- Si–N bond cleavage in SiF$_3$-NHBH$_2$ (a cluster model of SiBN) by H$_3$PO$_4$ in aqueous solution, 3 further explicit waters, etchant at 1 mol/L, associative path: LC-ωPBE-D3(BJ)/SMD//B3LYP-D4 (remark: this method missed its lab check; in ωB97M-V/SMD it lies below a neighboring minimum, so is no barrier from that side) free energy of the third transition state (Si-N bond breaking) with respect to the isolated reactants at 25 °C 30.8 kJ/mol
- 3C-SiC [F-43m], Sc on Si's site, net spin 1 μB at charge 0 and 0 μB at charge -1: HISS (remark: such barriers missed their lab check, and real ones can be far lower) classical e⁻ capture barrier (CCD curve crossing, q$_{initial}$ = 0) 0.87 eV, electron capture barrier from Marcus theory (initial charge state 0) 0.90 eV, Marcus barrier for hole capture in charge state -1 0.03 eV
- cubic titanium monocarbide [#225], mode I cleavage on (210), cut between atomic planes 0.97 Å apart, with Ti and C outermost on both sides: PBEsol on rescaled r2SCAN geometries (remark: not checked against measurements) rigid decohesion energy (sum over both surfaces, no relaxation) 6.92 J m-2, maximum traction under rigid separation (estimated at the r2SCAN peak-traction opening) 45.8 GPa
- PCl$_3$ precursor or reactant on an unpassivated monoclinic HfO$_2$($\bar{1}$11) surface, coverage 0.76 per nm², intact: r2SCAN+rVV10 (remark: at best metastable, as a reacted form is lower in r2SCAN+rVV10) deformation energy of the surface 1.19 eV, E(adsorbate in adsorbed geometry) − E(relaxed free adsorbate) 1.30 eV, adsorbate-surface interaction energy relative to the deformed fragments -3.61 eV, non-local van der Waals contribution to the adsorption energy -0.43 eV, ΔZPE of adsorption 0.02 eV, maximum harmonic frequency of the adsorbate 650 cm⁻¹